First-principles data

formula, case, functional, remark, result
Si2Cl6 at the clean hexagonal La2O3(0001) surface, 0.83 intact molecules per nm², rev-vdW-DF2//r2SCAN+rVV10, "not checked against measurements; at best metastable, as a reacted form is lower in r2SCAN+rVV10", "electronic adsorption energy ΔE_ads, exothermic negative -1.81 eV"
AlMe2(OiPr) adsorbed on bare GaAs(110), 0.74 intact molecules per nm², rev-vdW-DF2//r2SCAN+rVV10, "the same calculation in r2SCAN+rVV10 missed its lab check; counts from the monomer, though the vapour can be largely dimers", "electronic adsorption energy ΔE_ads, exothermic negative -1.45 eV"
ClF3 adsorbed on an amorphous HfO2 surface carrying 6.7 F per nm², 0.84 intact molecules per nm², HSE06-D3//r2SCAN+rVV10, "not checked against measurements; partly dissociated, with a bond stretched by over 18%; one small patch, and a learned potential made the glass; the surface is metastable, as it has a lower form; at best metastable, as a reacted form is lower in r2SCAN+rVV10", "electronic adsorption energy ΔE_ads, exothermic negative -0.91 eV"
Zr(CH3O)(MeCp)2(CH3) adsorbed on Al-terminated D023-ZrAl3(110), -, rev-vdW-DF2, this method missed its lab check, "adsorbate binding energy (negative = attractive) -1.31 eV; formation energy relative to Zr(s), CH4(g), H2O(g) and H2(g) 9.87 eV"
NO adsorbed on bare MgO(100), "coverage 0.71 per nm², intact", r2SCAN+rVV10, not checked against measurements, "electronic adsorption energy ΔE_ads, exothermic negative -0.36 eV"
CH3CH2NH2 on Co/Si-terminated CoSi2(110), -, RPBE//rev-vdW-DF2, the same calculation in rev-vdW-DF2 missed its lab check, "adsorbate binding energy (negative = attractive) -0.56 eV; ΔE_form with CH4, NH3 and H2 gases as the energy reference 1.29 eV"
IrF6 adsorbed on Si-terminated IrSi(011) (axes b < a < c) precovered with 3.8 N(CH3)2 per nm², in-plane cell area 1.57 nm², optB88-vdW//rev-vdW-DF2, "the same calculation in rev-vdW-DF2 missed its lab check on clean surfaces; the layer rearranges into a higher form than its reference, and a lower one may exist", adsorbate binding energy (negative = attractive) -5.15 eV
BH2Cl adsorbed on Rh(100), -, rev-vdW-DF2, "this method missed its lab check; some starts fell apart, so it may be short-lived", "adsorbate binding energy (negative = attractive) -2.19 eV; ΔE_form with BH3, HCl and H2 gases as the energy reference -3.15 eV"
Ru(dmbd)(CO)3 adsorbed on Al-terminated RuAl(100) precovered with 14.9 Al per nm², "1.61 nm² cell, dmbd: 2,3-dimethylbutadiene", r2SCAN+rVV10//rev-vdW-DF2, the same calculation in rev-vdW-DF2 missed its lab check on clean surfaces; the surface itself rearranges; an adsorbed state may be short-lived; the layer is metastable, adsorbate binding energy (negative = attractive) -2.51 eV; adsorption energy difference from the bare surface (positive if weaker) -1.27 eV
ZnEt2 adsorbed on a free monolayer of MoSe2, 0.66 intact molecules per nm², r2SCAN+rVV10, not checked against measurements, "electronic adsorption energy ΔE_ads, exothermic negative -0.51 eV"
"CoCp2 adsorbed on Si(100)-(2×1), with one NH2 and one H on each dimer, and every NH2 on the same side of the row", "coverage 0.85 per nm², intact", HSE06-D3//r2SCAN+rVV10, not checked against measurements, "electronic adsorption energy ΔE_ads, exothermic negative -0.67 eV"
Ni(Me-amd)2 adsorbed on Al/Ni-terminated NiAl(110) precovered with 11.0 H per nm², "1.64 nm² cell, Me-amd: N,N'-dimethylacetamidinate", rev-vdW-DF2, this method missed its lab check on clean surfaces, adsorbate binding energy (negative = attractive) -3.33 eV; adsorption energy difference from the bare surface (positive if weaker) 0.00 eV
Ti(CH3)2Cp2 adsorbed on Si-terminated C54-TiSi2(111) precovered with 5.5 I per nm², in-plane cell area 1.82 nm², optB88-vdW//rev-vdW-DF2, the same calculation in rev-vdW-DF2 missed its lab check on clean surfaces; the surface itself rearranges, adsorbate binding energy (negative = attractive) -0.77 eV; adsorption energy difference from the bare surface (positive if weaker) 0.03 eV
"pyridine adsorbed on GaN(0001), with three Cl for every four top Ga atoms", 0.95 intact molecules per nm², HSE06-D3//r2SCAN+rVV10, not checked against measurements; the slab has an unscreened polarization field, "electronic adsorption energy ΔE_ads, exothermic negative -0.46 eV"
TaH3Cp2 adsorbed on N-terminated ε-TaN(10-11), -, optB88-vdW//rev-vdW-DF2, "the same calculation in rev-vdW-DF2 missed its lab check; an adsorbate's ring lies on the surface, and has nearly left its metal", "adsorbate binding energy (negative = attractive) -3.59 eV; ΔE_f (vs. Ta(s), CH4(g), H2(g)) 7.25 eV"
"acetic acid adsorbed on fluorinated α-Al2O3(0001), with 5.1 terminal F and 5.1 bridging F per nm²", "coverage 0.73 per nm², intact", HSE06-D3//r2SCAN+rVV10, not checked against measurements; a bond of the surface opens, "electronic adsorption energy ΔE_ads, exothermic negative -1.80 eV"